Q: What does HSE give for gold replacing gallium (Au_Ga) in monoclinic Ga2O3 (net charge -1, electron spin 1/2, host Ga site with 6 bonds to O averaging 2.00 Å, symmetry close to C1)?
A: The net spin on all the Au atoms is 0.58 electrons, the net spin on all the Ga atoms is 0.01 electrons and the net spin on all the O atoms is 0.41 electrons.

Q: What does r2SCAN on HSE06 geometries give for a lithium interstitial next to a substitutional gold dopant (Li_i–Au_Si) in Si (net charge 0, S = 1 spin state, roughly trigonal (C_3v)) (remark: the ground state is unsure)?
A: The net spin on all the Au atoms is 0.33 electrons, the net spin on all the Li atoms is 0.03 electrons and the net spin on all the Si atoms is 1.64 electrons.

Task: estimate the HSE result for gold replacing silicon (Au_Si) in 4H-SiC in P63mc (4H phase, S = 1/2 center at the Si h site, net charge -2 e, local symmetry close to Cs).
Answer: net spin on all the Au atoms 0.25 electrons, net spin on all the C atoms 0.67 electrons and net spin on all the Si atoms 0.09 electrons